Relaxed structures from a DFT study of these cases:
- a Ge dangling bond (backed by three Ge) with added F near the interface of nitrided GeO2 on Ge(001)
- a Ge dangling bond (backed by three Ge) near the interface of nitrided GeO2 on Ge(001)

They can include metastable forms and reference structures, such as a clean host or a free molecule. Learned potentials proposed many of the starting structures, and made any amorphous part.

A periodic cell (FGe125H3N8O56, charge -2), relaxed in HSE06:
193
Lattice="11.3532 0 0 0 11.3532 0 0.4159 -0.037 28.0251" pbc="T T T"
O 0.002 6.497 0.127
O 5.487 0.123 0.178
O 5.681 5.468 0.25
Ge 10.572 10.875 0.605
Ge 6.986 6.557 0.795
Ge 4.546 10.079 0.763
Ge 1.262 0.972 0.856
Ge 4.444 4.443 1.018
Ge 1.355 7.237 1.022
Ge 9.549 3.58 1.055
Ge 7.665 1.966 1.188
Ge 5.896 8.452 2.054
Ge 8.749 0.029 2.202
Ge 0.186 2.736 2.192
Ge 8.669 5.545 2.269
Ge 2.852 5.736 2.305
Ge 11.373 8.828 2.281
Ge 2.964 11.238 2.264
Ge 5.789 2.891 2.394
Ge 7.347 9.838 3.534
Ge 4.423 7.126 3.615
Ge 10.145 7.09 3.576
Ge 4.399 1.336 3.656
Ge 10.163 1.355 3.727
Ge 1.56 4.175 3.657
Ge 7.243 4.27 3.809
Ge 1.621 9.851 3.795
Ge 0.144 5.62 5.041
Ge 8.709 8.445 5.042
Ge 5.895 11.258 4.996
Ge 2.988 2.765 5.082
Ge 8.712 2.792 5.112
Ge 5.819 5.725 5.118
Ge 3.081 8.482 5.147
Ge 0.224 11.324 5.154
Ge 7.276 1.346 6.469
Ge 4.401 4.234 6.479
Ge 10.109 4.236 6.52
Ge 1.602 7.021 6.472
Ge 7.26 7.119 6.525
Ge 4.492 9.909 6.524
Ge 10.113 9.888 6.492
Ge 1.588 1.403 6.57
Ge 5.844 2.796 7.86
Ge 2.999 5.631 7.936
Ge 8.686 5.671 7.901
Ge 0.191 8.458 7.884
Ge 3.038 11.316 7.918
Ge 8.697 11.314 7.918
Ge 0.163 2.83 7.965
Ge 5.866 8.507 7.982
Ge 4.439 1.393 9.315
Ge 7.253 4.24 9.28
Ge 10.121 7.073 9.322
Ge 1.62 9.863 9.318
Ge 10.09 1.398 9.374
Ge 1.592 4.229 9.378
Ge 4.421 7.06 9.372
Ge 7.297 9.923 9.369
Ge 5.856 -0.003 10.739
Ge 8.64 2.871 10.747
Ge 0.194 11.279 10.719
Ge 3.024 2.785 10.751
Ge 5.863 5.624 10.755
Ge 0.176 5.677 10.757
Ge 3.01 8.479 10.816
Ge 8.715 8.485 10.751
Ge 1.621 1.321 12.14
Ge 7.191 1.471 12.16
Ge 4.444 4.192 12.171
Ge 10.063 4.314 12.159
Ge 1.569 7.05 12.24
Ge 7.295 7.067 12.161
Ge 4.486 9.925 12.191
Ge 10.139 9.882 12.169
Ge 8.675 0.044 13.428
Ge 11.472 2.774 13.405
Ge 3.037 5.579 13.579
Ge 5.912 8.482 13.595
Ge 3.084 11.331 13.63
Ge 5.768 2.798 13.709
Ge 8.695 5.75 13.677
Ge 11.479 8.453 13.68
Ge 1.519 4.09 14.842
Ge 10.049 1.436 14.859
Ge 7.344 10.028 14.91
Ge 7.284 4.239 15.002
Ge 4.468 7.035 14.964
Ge 1.652 9.885 14.979
Ge 4.36 1.373 15.252
Ge 9.979 7.212 15.277
Ge 11.559 0.062 16.158
Ge 0.344 5.716 16.196
Ge 8.726 2.847 16.342
Ge 2.782 8.136 16.321
Ge 6.012 5.794 16.393
Ge 2.49 2.545 16.52
O 1.684 6.791 16.522
Ge 9.03 9.259 16.52
Ge 5.957 11.274 16.493
O 7.181 7.053 16.902
N 1.204 1.311 17.192
H 9.662 3.682 17.21
N 10.462 10.268 17.166
O 4.978 10.146 17.456
O 11.534 4.793 17.715
Ge 7.221 1.589 17.773
O 5.326 5.265 17.935
O 5.699 2.509 17.995
N 2.925 3.615 18.016
O 3.21 8.203 18.025
N 8.076 9.381 18.136
Ge 7.314 7.771 18.512
Ge 4.67 3.782 18.584
Ge 4.544 9.024 18.728
O 1.371 10.229 18.739
Ge 1.546 0.619 18.832
Ge 1.501 4.461 18.831
Ge 11.099 9.596 18.774
O 11.206 7.866 18.922
O 3.207 0.922 19.236
O 5.745 7.875 19.219
N 8.179 1.128 19.31
O 8.362 6.768 19.425
Ge 8.423 10.624 19.508
O 1.829 5.955 19.655
O 8.555 4.007 19.832
O 10.044 10.218 20.028
O 0.745 3.519 20.066
O 0.496 0.877 20.186
O 4.12 9.731 20.246
O 4.823 3.79 20.323
Ge 0.467 6.886 20.256
Ge 3.904 0.04 20.582
Ge 8.445 2.433 20.632
Ge 8.837 5.579 20.579
O 7.25 10.162 20.683
O 5.385 0.908 20.786
O 10.531 5.861 20.863
Ge 11.613 2.288 21.164
Ge 5.389 2.539 21.418
O 1.103 7.888 21.495
O 9.917 2.304 21.578
O 7.097 2.67 21.761
O 2.894 0.145 21.974
O 7.914 5.669 22.056
Ge 7.377 9.966 22.421
O 8.224 8.431 22.495
O 1.264 2.345 22.594
O 4.211 2.587 22.716
Ge 2.788 1.569 22.985
O 5.704 7.341 22.987
H 5.986 10.002 23.008
Ge 7.42 7.011 23.07
O 8.411 11.208 23.09
Ge 1.456 7.559 23.189
O 1.577 5.77 23.348
O 3.085 8.154 23.489
O 11.604 8.477 24.003
Ge 4.457 7.357 24.21
O 2.917 0.958 24.585
O 4.139 5.68 24.577
O 7.728 6.828 24.742
Ge 8.665 -0.022 24.834
Ge 2.456 5.232 24.801
O 9.337 1.578 25.076
H 7.172 4.091 25.219
O 0.475 10.939 25.183
O 2.595 3.544 25.27
O 9.412 9.842 25.333
N 8.129 4.19 25.523
O 7.003 11.316 25.492
Ge 11.108 9.328 25.61
O 10.369 5.892 25.663
O 4.894 8.177 25.7
Ge 2.003 0.059 25.795
Ge 8.648 5.868 25.866
O 1.784 6.347 25.932
O 5.019 1.921 26.088
O 2.701 9.845 26.103
Ge 8.889 2.754 26.313
Ge 11.537 6.981 26.44
Ge 3.439 2.59 26.529
Ge 6.345 0.977 26.757
Ge 3.889 8.898 26.955
N 2.298 1.269 27.139
O 10.131 3.534 27.297
O 8.319 6.777 27.345
N 7.663 1.995 27.421
F 10.283 0.746 27.508
O 11.204 9.552 27.47
O 3.763 3.701 27.84
O 3.092 7.708 27.963

A periodic cell (FGe125H3N8O56, charge -2), relaxed in HSE06:
193
Lattice="11.3532 0 0 0 11.3532 0 0.4159 -0.037 28.0251" pbc="T T T"
O 0.063 6.733 0.036
O 5.525 0.095 0.186
O 5.684 5.437 0.196
Ge 11.145 10.446 0.716
Ge 6.939 6.558 0.779
Ge 4.556 10.063 0.759
Ge 4.46 4.308 0.855
Ge 1.573 7.193 0.897
Ge 1.284 1.087 0.953
Ge 9.528 3.525 1.078
Ge 7.713 1.827 1.203
Ge 5.904 8.47 2.083
Ge 8.912 11.25 2.125
Ge 8.636 5.534 2.22
Ge 2.928 5.625 2.218
Ge 0.14 2.765 2.283
Ge 5.822 2.838 2.325
Ge 0.29 8.665 2.326
Ge 3.007 11.288 2.271
Ge 10.089 7.111 3.533
Ge 7.347 9.929 3.527
Ge 4.407 7.109 3.573
Ge 10.094 1.339 3.742
Ge 4.419 1.37 3.677
Ge 1.55 4.221 3.656
Ge 7.219 4.261 3.775
Ge 1.671 9.949 3.834
Ge 0.134 5.682 5.024
Ge 8.681 8.503 5.019
Ge 5.88 11.278 5.024
Ge 2.98 2.802 5.079
Ge 8.685 2.81 5.116
Ge 5.806 5.73 5.093
Ge 3.072 8.471 5.135
Ge 0.191 0.007 5.173
Ge 7.267 1.361 6.487
Ge 4.404 4.248 6.483
Ge 10.095 4.266 6.498
Ge 1.591 7.043 6.485
Ge 7.26 7.127 6.498
Ge 4.476 9.917 6.523
Ge 10.111 9.889 6.503
Ge 1.59 1.424 6.57
Ge 5.837 2.806 7.877
Ge 2.997 5.641 7.938
Ge 8.679 5.69 7.898
Ge 0.185 8.471 7.905
Ge 3.025 11.324 7.925
Ge 8.696 11.325 7.924
Ge 0.156 2.857 7.95
Ge 5.864 8.514 7.968
Ge 4.431 1.398 9.326
Ge 7.25 4.255 9.285
Ge 10.109 7.083 9.334
Ge 1.61 9.881 9.335
Ge 10.089 1.417 9.372
Ge 1.585 4.24 9.38
Ge 4.42 7.073 9.372
Ge 7.29 9.931 9.369
Ge 0.185 11.297 10.733
Ge 5.852 0.002 10.75
Ge 3.015 2.792 10.759
Ge 8.637 2.883 10.752
Ge 5.86 5.637 10.761
Ge 0.169 5.685 10.766
Ge 3.008 8.489 10.821
Ge 8.704 8.498 10.763
Ge 1.617 1.329 12.156
Ge 7.194 1.478 12.169
Ge 4.44 4.202 12.176
Ge 10.06 4.32 12.173
Ge 1.567 7.057 12.248
Ge 7.29 7.074 12.177
Ge 4.484 9.927 12.203
Ge 10.127 9.896 12.185
Ge 11.469 2.781 13.421
Ge 8.669 0.055 13.456
Ge 3.034 5.584 13.591
Ge 5.905 8.482 13.615
Ge 3.083 11.331 13.643
Ge 5.767 2.807 13.713
Ge 8.692 5.756 13.694
Ge 11.476 8.461 13.69
Ge 10.055 1.447 14.885
Ge 1.532 4.08 14.857
Ge 7.338 10.023 14.931
Ge 7.277 4.244 15.02
Ge 4.462 7.033 14.989
Ge 1.649 9.887 14.995
Ge 4.379 1.364 15.257
Ge 9.991 7.207 15.296
Ge 11.57 0.071 16.185
Ge 0.359 5.702 16.216
Ge 2.779 8.141 16.348
Ge 8.726 2.861 16.362
Ge 5.999 5.786 16.425
Ge 2.515 2.52 16.53
O 1.697 6.782 16.546
Ge 9.036 9.259 16.531
Ge 5.97 11.279 16.529
O 7.153 7.062 16.923
N 1.237 1.295 17.229
H 9.658 3.709 17.22
N 10.455 10.288 17.182
O 4.953 10.235 17.546
O 11.542 4.75 17.723
Ge 7.237 1.596 17.803
O 5.704 2.483 18.048
N 2.945 3.578 18.024
O 5.338 5.243 17.974
O 3.203 8.249 18.049
N 8.067 9.391 18.136
Ge 7.29 7.79 18.527
Ge 4.676 3.761 18.627
Ge 1.515 4.406 18.832
Ge 4.518 9.079 18.786
Ge 11.094 9.604 18.78
O 1.362 10.242 18.785
Ge 1.531 0.632 18.895
O 11.221 7.869 18.856
O 5.724 7.915 19.239
N 8.187 1.131 19.345
O 3.144 0.963 19.436
O 8.343 6.783 19.435
Ge 8.417 10.623 19.516
O 1.875 5.932 19.57
O 8.581 4.01 19.836
O 10.025 10.172 20.048
O 0.801 3.516 20.127
O 0.409 0.89 20.195
Ge 0.526 6.88 20.156
O 4.06 9.743 20.316
O 4.796 3.767 20.366
Ge 8.885 5.59 20.555
Ge 8.445 2.447 20.666
O 7.212 10.14 20.653
Ge 3.853 0.036 20.751
O 10.584 5.889 20.801
O 5.358 0.883 20.904
Ge 11.619 2.288 21.216
O 1.272 7.87 21.348
Ge 5.361 2.534 21.488
O 9.915 2.348 21.623
O 7.083 2.7 21.774
O 8.025 5.683 22.066
O 2.928 0.116 22.207
Ge 7.316 9.982 22.393
O 8.22 8.48 22.51
O 1.259 2.31 22.643
O 4.198 2.602 22.798
O 5.744 7.273 22.933
Ge 7.468 7.017 23.047
Ge 1.569 7.485 23.031
H 5.928 9.981 22.988
O 8.309 11.285 23.029
Ge 2.778 1.581 23.177
O 1.638 5.715 23.229
O 3.144 8.116 23.469
O 11.578 8.336 23.723
Ge 4.528 7.311 24.187
O 4.152 5.644 24.543
Ge 2.461 5.246 24.74
O 7.761 6.806 24.721
O 2.813 1.156 24.845
Ge 8.659 11.316 24.76
O 9.483 9.799 25.02
O 0.681 10.762 25.095
O 9.446 1.476 25.164
H 7.255 4.075 25.228
Ge 11.148 9.248 25.201
O 2.473 3.606 25.276
N 8.208 4.177 25.549
O 7.056 11.237 25.506
O 10.385 5.987 25.695
O 1.773 6.514 25.731
O 5.067 8.04 25.682
O 3.38 10.062 25.755
Ge 8.66 5.885 25.88
O 5.065 1.871 26.055
Ge 2.026 11.102 26.178
Ge 3.37 2.432 26.342
Ge 8.925 2.713 26.325
Ge 11.579 7.092 26.357
Ge 6.36 0.928 26.745
Ge 4.052 8.885 26.859
N 2.276 1.242 27.235
O 10.229 3.354 27.323
O 8.31 6.791 27.346
N 7.726 1.904 27.416
O 1.475 9.939 27.514
F 10.244 10.122 27.564
O 3.796 3.626 27.657
O 3.247 7.599 27.774
